Computed values

| formula | space group | case | method | P–Ga distance (3rd nearest Ga atom) [Å] | P–Ga stretching force constant for the 3rd nearest Ga atom [eV/Å²] | d(P–As) for the 2nd closest As atom [Å] | bond-stretching force constant between phosphorus and its 2nd closest arsenic atom [eV/Å²] | P–As distance (3rd nearest As atom) [Å] | P–As stretching force constant for the 3rd nearest As atom [eV/Å²] |
|---|---|---|---|---|---|---|---|---|---|
| zinc-blende GaAs | F-43m | interstitial P, charge -1 | DFT-r2SCAN | 3.07 | 0.9 | 3.14 | 1.3 | 3.26 | 1.4 |